Simulation summary

Calculations on Ti6PdPt (Pm-3) (+0.75% biaxial strain in the (110) plane) with hybrid DFT (HSE06) yield a min. optical phonon freq. at Γ (imag. as negative) of 124.5 cm^-1.
Calculations on MgNiCoMn (F-43m) with MS-PBEl yield a magnetic moment per atom of 1.15 Bohr magnetons per atom.
With DFT (PBEsol), we obtain for Cu6RhPt (P4/mmm) a K0 of 197 GPa.
With PBEsol+DMFT, we obtain for Mo3ZrC4 (I4/mmm) a long-time d-shell moment in the paramagnet (maximum over sites) of 0.130 μB, a largest instantaneous d-shell magnetic moment of 1.742 μB and a m*/m_band of 1.102.
Calculations on ordered Al0.5Ga0.5NbSb (P-4m2) with hybrid DFT (HSE06) yield an E_form of -0.34 eV/atom.
Calculations on GaW2P (P4mm) with DFT (PBEsol) yield a density of electronic states g(E) within roughly 0.2 eV on either side of the Fermi level of 0.271 states/eV per atom, an average Fermi velocity of 3.961 10⁵ m/s, a shear modulus (VRH average) of 143.2 GPa, a Young's modulus (Voigt–Reuss–Hill average) of 344.3 GPa, an elastic stiffness coefficient c11 of 370.3 GPa and an elastic stiffness coefficient c12 of 139.6 GPa.
Calculations on WPt (Pmma) with PET-OMAD-S (machine-learned potential) yield a cell volume per atom of 15.1 Å³ per atom.
With DFT (r2SCAN), we obtain for Al5N2As2Sb (R3m) an E_form of -0.41 eV/atom.
With MACE-MPA-0 (machine-learned potential), we obtain for ordered Sn0.2Ge0.7Si0.1 (Cm) a K0 of 63 GPa.
Calculations on BaMgIn3 (I-4m2) (+0.5% biaxial strain in the (001) plane) with SevenNet-0 (machine-learned potential) yield a min. optical phonon freq. at Γ (imag. as negative) of 24.97 cm^-1.
Calculations on AlZnSm2 (Cmmm) with MS1 yield a magnetic moment per atom of 2.97 Bohr magnetons per atom.
With DFT (PBEsol), we obtain for ordered YFe2Si1.5Ge0.5 (Amm2) (-2.4% equibiaxial strain in (001)) a density of electronic states g(E) within roughly 0.2 eV on either side of the Fermi level of 1.061 states/eV per atom, a strain energy per atom of 12.88 meV per atom and a ⟨σ∥⟩ (tension positive) of -5.649 GPa.